| Formula | System | Method | Remark | Energy relative to 3 perovskite BaSnO3 + 1 rock-salt BaO [meV per formula unit] |
|---|---|---|---|---|
| RP-structured Ba4Sn3O10 | zero applied stress | PBEsol | not checked against measurements | -511.2 |